DFT-HSE06 run on Cr₃Ge (space group Pm3̄n), point defect Ga(Ge), 25% Ga finished: density of states within about 0.4 eV of the Fermi energy = 0.531 states/eV per atom